Computed values

GaIn5N6 [#157] | DFT-PBE (remark: doubtful: it includes the strain energy of another functional's geometry) | alloy formation enthalpy from the P63mc parent compounds InN and GaN: 12.22 meV per atom